First-principles data

Task: estimate the transition-state theory on HSE06-D3(BJ)//r2SCAN+rVV10 result for the reaction N-H* + Hf(NMe2)4 → N-Hf(NMe2)3* + HNMe2 (Hf(NMe2)4 = tetrakis(dimethylamido)hafnium) on AlN(0001) with 75% of the surface Al atoms bearing NH₂ and 25% bearing NH₃ (cell footprint 1.00 nm², gas pressure set to 10 Pa) (remark: r2SCAN+rVV10 missed its lab check on sticking probabilities; crowded by its periodic images; includes a surface proton's move; the polar slab has an unscreened field).
Answer: log10 of the net rate per site in s⁻¹ at 150 °C, ignoring competing reactions -4.7, log10 of the net rate per site in s⁻¹ at 250 °C, ignoring competing reactions -4.6, log10 of the net rate per site in s⁻¹ at 350 °C, ignoring competing reactions -4.6 and log10 of the net rate per site in s⁻¹ at 450 °C, ignoring competing reactions -4.5

Task: estimate the r2SCAN+rVV10 result for a Pca2_1 HfO₂ (001) slab in vacuum (3 cation layers) (bulk polarization along c, pristine surfaces) (remark: not checked against measurements; it may have no barrier to the lower form; only metastable; the k-mesh can miss a band edge).
Answer: χ (bulk CBM, P⁺ surface) 1.35 eV and electron affinity χ of the negatively poled surface, referenced to the bulk conduction band minimum 3.97 eV

Q: What does GGA-PBEsol give for B_N in rock-salt ZrN (Fm3̄m) (remark: not checked against measurements)?
A: The relaxation volume ΔV_rel is 4.6 Å^3, the slope of the defect formation energy versus biaxial strain in the (001) plane (tensile positive) is -124 meV/% and the strain derivative of the defect formation energy under uniaxial tension along [100] is -52 meV/%.

Task: estimate the r2SCAN+rVV10 result for a gain peak (mostly the symmetric C-H stretch of CH3 bonded to N) in the infrared difference spectrum (after less before, reacting groups only, field normal to the surface, 20 cm-1 line width) of the step O-H* + Hf(NEtMe)4 → O-Hf(NEtMe)3* + HNEtMe on OH-terminated amorphous SiO₂ (4.1 OH nm⁻²) (lateral cell size 1.5 nm²) (remark: not checked against measurements; one small patch, and a learned potential made the glass; the product may have lower forms).
Answer: height-matched single-line IR intensity gained per simulation cell 110 km/mol